Computed values

r2SCAN predicts that orthorhombic TaW2Mo (Pmmm, #47) has a quadrupole coupling size (Mo) of 0.991 MHz and a highest NQR line (Mo) of 0.266 MHz.
r2SCAN+U predicts that orthorhombic CoSn2O5 (Cmcm, #63) has an electron density of states mass of 0.29 m_e, an effective density of conduction states at 300 K of 3.8e+18 per cm³, a distance to the next conduction band of its spin of 2.02 eV, a hole mass of 5.2 m_e, a hole density of states mass of 8.8 m_e and an effective density of valence states at 300 K of 6.6e+20 per cm³.
r2SCAN gives monoclinic VMoGe4 (C2/m, #12) a formation energy of -0.1 eV per atom.
r2SCAN+U predicts that Rb3Cr(OH)6 (R-3c) has a mean spins with what they induce (Cr) of 3 μB.